Simulation summary

Mo₁₁Ti(010) surface in Cmmm, 6.6 Å film / HSE06 hybrid DFT / density of states within about 0.2 eV of the Fermi energy: 0.791 states/eV per atom
CSi₃(001) surface in Cmcm, 8.3 Å film / DFT (PBEsol) / computed band gap: 0.00 eV
InAl4Sb5 in I-4m2, (100) surface, 4.4 Å film / rev-vdW-DF2 / computed band gap: 1.23 eV
B₂GaV₅ in I4/mcm, neutral H at an interstitial site, 32-atom cell / BLYP / density of states within about 0.4 eV of the Fermi energy: 0.593 states/eV per atom
rhombohedral Ni3Se2 in R32, (0001) surface, 4.7 Å film / DFT (PBEsol) / density of states within about 0.2 eV of the Fermi energy: 1.401 states/eV per atom
CGa₂Mn₂Sc₂ in C2/m / r²SCAN+rVV10 / density of states within about 0.2 eV of the Fermi energy: 0.475 states/eV per atom
NdFe2Si2 in I4/mmm / DFT (PBEsol) / net spin moment: 0.54 μB/atom
ordered Sc₀.₁₂₅In₀.₈₇₅N in C2/m, neutral N vacancy (site 1 of 4), 32-atom cell, from the pure elements / PET-OMat-S (machine-learned potential) / formation enthalpy: 1.61 eV
TaNb2Mo3 in Cmmm, (010) surface, 6.9 Å film / PET-OMat-S (machine-learned potential) / surface energy per unit area: 2.46 J m⁻²
ordered MgBr₀.₅I₁.₅ in Pm, free-standing 2D crystal, 3 layers / r²SCAN+D3(BJ) / ionization energy: 6.65 eV
Ca₂NiPt₃Si₄ in P-4m2, neutral Si vacancy (site 3 of 3), 30-atom cell / HSE06 hybrid DFT / density of states within about 0.4 eV of the Fermi energy: 0.338 states/eV per atom
FeHfInRh in F-43m, neutral Hf-on-In antisite defect, 32-atom cell, from the pure elements / PET-OMat-S (machine-learned potential) / formation enthalpy: -1.00 eV